r²SCAN+rVV10 predicts that the reaction Ge-O-H* + SiMe3(NMe2) → Ge-O-SiMe3* + HNMe2 (next cycle's ligand exchange; following O-H* + GeCl4 → O-GeCl3* + HCl and then O-GeCl3* + H2O → O-GeCl2(OH)* + HCl and then O-GeCl2(OH)* + H2O → O-GeCl(OH)2* + HCl and then O-GeCl(OH)2* + H2O → O-Ge(OH)3* + HCl; the grafted Ge is bonded to one O of the surface) on OH-terminated α-cristobalite SiO₂(101) with 4.9 OH nm⁻² as single silanols (simulation box cross-sectional area: 1.63 nm2) has a saddle-point distance R(H···N) of the bond formed in the reaction of 1.03 Å, a saddle-point distance R(Si···O) of the bond formed in the reaction of 2.19 Å, a TS bond length of the scissile O-H bond of 1.85 Å and a TS bond length of the scissile Si-N bond of 1.93 Å.

r²SCAN+rVV10 predicts that the reaction N-H* + Sn(NMe2)4 → N-Sn(NMe2)3* + HNMe2 (first ligand exchange) on Si(100)-2×1 surface with one NH₂ and one H per dimer and all NH₂ groups aligned on one side of the row (simulation box cross-sectional area: 1.18 nm2) has a saddle-point distance R(H···N) of the bond formed in the reaction of 1.31 Å, a saddle-point distance R(Sn···N) of the bond formed in the reaction of 2.40 Å, a TS bond length of the scissile N-H bond of 1.31 Å, a TS bond length of the scissile Sn-N bond of 2.15 Å and a TS imaginary frequency (lower bound) of 1222 1/cm.

r²SCAN+rVV10 predicts that the reaction O-Ta(NtBu)(NEt2)2* + H2O → O-Ta(NtBu)(NEt2)(OH)* + HNEt2 (co-reactant's ligand exchange; following O-H* + Ta(NtBu)(NEt2)3 → O-Ta(NtBu)(NEt2)2* + HNEt2; the grafted Ta is bonded to two O of the surface) on hydroxylated m-HfO₂(1̄11), OH_t = 2.3 nm⁻² and OH_br = 2.3 nm⁻² (t = terminal, br = bridging) (slab model with a 1.31 nm² lateral cell) has a TS distance between the H and N atoms that become bonded of 1.35 Å, a TS distance between the Ta and O atoms that become bonded of 3.34 Å, a d(O–H) at the TS (bond cleaved) of 1.14 Å, a d(Hf–N) at the TS (bond cleaved) of 4.13 Å, a d(Ta–N) at the TS (bond cleaved) of 2.13 Å and a lower bound on the TS imaginary frequency of 232 1/cm.